DFT results

r2SCAN + SOC run on MgGeSb2 [I-42d, #122], holes (remark: The undoped crystal's own electrons and holes change the coefficient by 10 μV/K or more up to 10¹⁸ per cm³ at 600 K and up to 10¹⁹ at 900 K, and the second set's often at heavier doping and lower temperature too. Those values hang on the gap, and on giving electrons and holes the same relaxation time. r2SCAN usually makes a gap too narrow. HSE06 gives these bands a gap of 0.87 eV) finished: highest power factor over relaxation time (300 K) = 4.7 ×10¹⁰ W/(m K² s), highest power factor over relaxation time (600 K) = 15 ×10¹⁰ W/(m K² s), highest power factor over relaxation time (900 K) = 28 ×10¹⁰ W/(m K² s)
HSE06 + SOC run on A-type Y2O3 [P-3m1, #164], n-type carriers finished: highest power factor over relaxation time (300 K) = 7.3 ×10¹⁰ W/(m K² s), highest power factor over relaxation time (600 K) = 33 ×10¹⁰ W/(m K² s), highest power factor over relaxation time (900 K) = 62 ×10¹⁰ W/(m K² s)
r2SCAN + SOC run on BiInPd2Zr2 [I-42d, #122], holes (remark: The undoped crystal's own electrons and holes change the coefficient by 10 μV/K or more up to 10¹⁹ per cm³ at 600 K and up to 10²⁰ at 900 K, and the second set's often at heavier doping and lower temperature too. Those values, of which some even have their sign reversed, hang on the gap, and on giving electrons and holes the same relaxation time. HSE06 gives these bands a gap of 0.56 eV) finished: highest power factor over relaxation time (300 K) = 12 ×10¹⁰ W/(m K² s), highest power factor over relaxation time (600 K) = 31 ×10¹⁰ W/(m K² s), highest power factor over relaxation time (900 K) = 44 ×10¹⁰ W/(m K² s)
r2SCAN + SOC run on HgAg2GeS4 [I-42m, #121], n-type carriers (remark: The undoped crystal's own electrons and holes change the coefficient by 10 μV/K or more up to 10¹⁸ per cm³ at 900 K, and the second set's often at heavier doping and lower temperature too. Those values hang on the gap, and on giving electrons and holes the same relaxation time. r2SCAN usually makes a gap too narrow. HSE06 gives these bands a gap of 1.22 eV) finished: highest power factor over relaxation time (with a coefficient of at least 100 microvolt per K, 900 K) = 6.8 ×10¹⁰ W/(m K² s)
r2SCAN + SOC run on Sn2TiO6 [P4_2/mnm, #136], holes finished: highest power factor over relaxation time (300 K) = 5.1 ×10¹⁰ W/(m K² s), highest power factor over relaxation time (600 K) = 13 ×10¹⁰ W/(m K² s), highest power factor over relaxation time (900 K) = 21 ×10¹⁰ W/(m K² s)
r2SCAN + SOC run on PtNa2S2 [Cmc2_1, #36], holes (remark: The undoped crystal's own electrons and holes change the coefficient by 10 μV/K or more up to 10¹⁸ per cm³ at 900 K, and the second set's often at heavier doping and lower temperature too. Those values hang on the gap, and on giving electrons and holes the same relaxation time. r2SCAN usually makes a gap too narrow. HSE06 gives these bands a gap of 2.26 eV) finished: highest power factor over relaxation time (300 K) = 34 ×10¹⁰ W/(m K² s), highest power factor over relaxation time (600 K) = 61 ×10¹⁰ W/(m K² s), highest power factor over relaxation time (900 K) = 74 ×10¹⁰ W/(m K² s)
HSE06 + SOC run on ZrGeF6 [P2/c], holes finished: highest power factor over relaxation time (300 K) = 9.7 ×10¹⁰ W/(m K² s), highest power factor over relaxation time (600 K) = 17 ×10¹⁰ W/(m K² s), highest power factor over relaxation time (900 K) = 18 ×10¹⁰ W/(m K² s)
HSE06 + SOC run on Ba2Ge5N8 [Pmn2_1, #31], n-type carriers finished: highest power factor over relaxation time (with a coefficient of at least 100 microvolt per K, 900 K) = 11 ×10¹⁰ W/(m K² s)
r2SCAN + SOC run on FeMg2SrH8 [P-3m1, #164], n-type carriers finished: highest power factor over relaxation time (300 K) = 12 ×10¹⁰ W/(m K² s), highest power factor over relaxation time (600 K) = 33 ×10¹⁰ W/(m K² s), highest power factor over relaxation time (900 K) = 55 ×10¹⁰ W/(m K² s)
r2SCAN + SOC run on SrSn4Te5 [Immm], holes (remark: The undoped crystal's own electrons and holes change the coefficient by 10 μV/K or more up to 10¹⁸ per cm³ at 600 K and up to 10¹⁹ at 900 K, and the second set's often at heavier doping and lower temperature too. Those values hang on the gap, and on giving electrons and holes the same relaxation time. r2SCAN usually makes a gap too narrow. HSE06 gives these bands a gap of 0.48 eV) finished: highest power factor over relaxation time (with a coefficient of at least 100 microvolt per K, 300 K) = 11 ×10¹⁰ W/(m K² s)
HSE06 + SOC run on IrBaNaH6 [F-43m, #216], n-type carriers finished: highest power factor over relaxation time (300 K) = 10 ×10¹⁰ W/(m K² s), highest power factor over relaxation time (600 K) = 28 ×10¹⁰ W/(m K² s), highest power factor over relaxation time (900 K) = 47 ×10¹⁰ W/(m K² s)
HSE06 + SOC run on Au2SbS2 [C2/m, #12], n-type carriers finished: highest power factor over relaxation time (300 K) = 10 ×10¹⁰ W/(m K² s), highest power factor over relaxation time (600 K) = 20 ×10¹⁰ W/(m K² s), highest power factor over relaxation time (900 K) = 31 ×10¹⁰ W/(m K² s)
r2SCAN + SOC run on Ti2SrBaO6 [I4mm, #107], holes finished: highest power factor over relaxation time (300 K) = 13 ×10¹⁰ W/(m K² s), highest power factor over relaxation time (600 K) = 39 ×10¹⁰ W/(m K² s), highest power factor over relaxation time (900 K) = 65 ×10¹⁰ W/(m K² s)
HSE06 + SOC run on PtGeSe [Pca2_1, #29], n-type carriers finished: highest power factor over relaxation time (with a coefficient of at least 100 microvolt per K, 300 K) = 6.7 ×10¹⁰ W/(m K² s), highest power factor over relaxation time (with a coefficient of at least 100 microvolt per K, 600 K) = 20 ×10¹⁰ W/(m K² s), highest power factor over relaxation time (with a coefficient of at least 100 microvolt per K, 900 K) = 44 ×10¹⁰ W/(m K² s)
HSE06 + SOC run on normal spinel In2MgS4, n-type carriers finished: highest power factor over relaxation time (300 K) = 8.1 ×10¹⁰ W/(m K² s), highest power factor over relaxation time (600 K) = 24 ×10¹⁰ W/(m K² s), highest power factor over relaxation time (900 K) = 45 ×10¹⁰ W/(m K² s)
HSE06 + SOC run on CaTiS3O12 [R3c, #161], n-type carriers (remark: The electrons are so heavy that they may hop rather than move in bands, which the calculation assumes) finished: highest power factor over relaxation time (300 K) = 7.4 ×10¹⁰ W/(m K² s), highest power factor over relaxation time (600 K) = 5.9 ×10¹⁰ W/(m K² s), highest power factor over relaxation time (900 K) = 5.0 ×10¹⁰ W/(m K² s)
r2SCAN + SOC run on Mg2Ga2Se5 [P-3m1], holes (remark: The undoped crystal's own electrons and holes change the coefficient by 10 μV/K or more up to 10¹⁸ per cm³ at 900 K, and the second set's often at heavier doping and lower temperature too. Those values hang on the gap, and on giving electrons and holes the same relaxation time. r2SCAN usually makes a gap too narrow. HSE06 gives these bands a gap of 1.24 eV) finished: highest power factor over relaxation time (with a coefficient of at least 100 microvolt per K, 300 K) = 2.5 ×10¹⁰ W/(m K² s)
HSE06 + SOC run on W2ZrO8 [P2_13, #198], n-type carriers finished: highest power factor over relaxation time (300 K) = 13 ×10¹⁰ W/(m K² s), highest power factor over relaxation time (600 K) = 13 ×10¹⁰ W/(m K² s), highest power factor over relaxation time (900 K) = 13 ×10¹⁰ W/(m K² s)
r2SCAN + SOC run on CaH4P2O8 [P-1, #2], n-type carriers finished: highest power factor over relaxation time (300 K) = 3.0 ×10¹⁰ W/(m K² s), highest power factor over relaxation time (600 K) = 8.3 ×10¹⁰ W/(m K² s), highest power factor over relaxation time (900 K) = 15 ×10¹⁰ W/(m K² s)
r2SCAN + SOC run on SnCuYSe2S [Cmcm, #63], holes finished: highest power factor over relaxation time (300 K) = 12 ×10¹⁰ W/(m K² s), highest power factor over relaxation time (600 K) = 29 ×10¹⁰ W/(m K² s), highest power factor over relaxation time (900 K) = 44 ×10¹⁰ W/(m K² s)
r2SCAN + SOC run on ZnCd2Hg2Se5 [I-4m2, #119], n-type carriers (remark: The undoped crystal's own electrons and holes change the coefficient by 10 μV/K or more up to 10¹⁸ per cm³ at 600 K and up to 10¹⁸ at 900 K, and the second set's often at heavier doping and lower temperature too. Those values hang on the gap, and on giving electrons and holes the same relaxation time. r2SCAN usually makes a gap too narrow. HSE06 gives these bands a gap of 0.68 eV) finished: highest power factor over relaxation time (300 K) = 0.75 ×10¹⁰ W/(m K² s), highest power factor over relaxation time (600 K) = 2.2 ×10¹⁰ W/(m K² s), highest power factor over relaxation time (900 K) = 4.1 ×10¹⁰ W/(m K² s)
HSE06 + SOC run on Ti3Ag2La2O10 [I4/mmm, #139], holes finished: highest power factor over relaxation time (300 K) = 41 ×10¹⁰ W/(m K² s), highest power factor over relaxation time (600 K) = 57 ×10¹⁰ W/(m K² s), highest power factor over relaxation time (900 K) = 61 ×10¹⁰ W/(m K² s)
HSE06 + SOC run on Li6NaRbSi2O8 [C2/m, #12], holes (remark: The holes are so heavy that they may hop rather than move in bands, which the calculation assumes) finished: highest power factor over relaxation time (300 K) = 6.6 ×10¹⁰ W/(m K² s), highest power factor over relaxation time (600 K) = 7.9 ×10¹⁰ W/(m K² s), highest power factor over relaxation time (900 K) = 8.4 ×10¹⁰ W/(m K² s)
HSE06 + SOC run on Bi3O4F [P2/c, #13], holes finished: highest power factor over relaxation time (300 K) = 6.8 ×10¹⁰ W/(m K² s), highest power factor over relaxation time (600 K) = 14 ×10¹⁰ W/(m K² s), highest power factor over relaxation time (900 K) = 18 ×10¹⁰ W/(m K² s)
r2SCAN + SOC run on Cu2Ga2TeSe3 [C2], holes (remark: The undoped crystal's own electrons and holes change the coefficient by 10 μV/K or more up to 10¹⁸ per cm³ at 600 K and up to 10¹⁹ at 900 K, and the second set's often at heavier doping and lower temperature too. Those values, of which some even have their sign reversed, hang on the gap, and on giving electrons and holes the same relaxation time. r2SCAN usually makes a gap too narrow. HSE06 gives these bands a gap of 1.22 eV) finished: highest power factor over relaxation time (300 K) = 10 ×10¹⁰ W/(m K² s), highest power factor over relaxation time (600 K) = 35 ×10¹⁰ W/(m K² s), highest power factor over relaxation time (900 K) = 58 ×10¹⁰ W/(m K² s)
HSE06 + SOC run on Ga2Zn2O5 [R3m, #160], holes finished: highest power factor over relaxation time (300 K) = 20 ×10¹⁰ W/(m K² s), highest power factor over relaxation time (600 K) = 39 ×10¹⁰ W/(m K² s), highest power factor over relaxation time (900 K) = 52 ×10¹⁰ W/(m K² s)
HSE06 + SOC run on CdRb2Cl4 [I4/mmm, #139], holes finished: highest power factor over relaxation time (300 K) = 25 ×10¹⁰ W/(m K² s), highest power factor over relaxation time (600 K) = 40 ×10¹⁰ W/(m K² s), highest power factor over relaxation time (900 K) = 44 ×10¹⁰ W/(m K² s)
HSE06 + SOC run on KPF6 [R-3, #148], holes (remark: The holes are so heavy that they may hop rather than move in bands, which the calculation assumes) finished: highest power factor over relaxation time (300 K) = 8.0 ×10¹⁰ W/(m K² s), highest power factor over relaxation time (600 K) = 10 ×10¹⁰ W/(m K² s), highest power factor over relaxation time (900 K) = 9.5 ×10¹⁰ W/(m K² s)
r2SCAN + SOC run on rhombohedral LaAlO3 [R-3c], electrons finished: highest power factor over relaxation time (300 K) = 6.9 ×10¹⁰ W/(m K² s), highest power factor over relaxation time (600 K) = 18 ×10¹⁰ W/(m K² s), highest power factor over relaxation time (900 K) = 28 ×10¹⁰ W/(m K² s)
r2SCAN + SOC run on ordered Ga0.25Al0.75As [P-43m, #215], holes finished: highest power factor over relaxation time (with a coefficient of at least 100 microvolt per K, 300 K) = 8.9 ×10¹⁰ W/(m K² s), highest power factor over relaxation time (with a coefficient of at least 100 microvolt per K, 600 K) = 36 ×10¹⁰ W/(m K² s)
r2SCAN + SOC run on ThNF [R-3m, #166], holes finished: highest power factor over relaxation time (300 K) = 18 ×10¹⁰ W/(m K² s), highest power factor over relaxation time (600 K) = 35 ×10¹⁰ W/(m K² s), highest power factor over relaxation time (900 K) = 51 ×10¹⁰ W/(m K² s)
HSE06 + SOC run on Bi2Ba2S5 [C2/m, #12], n-type carriers finished: highest power factor over relaxation time (with a coefficient of at least 100 microvolt per K, 300 K) = 6.8 ×10¹⁰ W/(m K² s)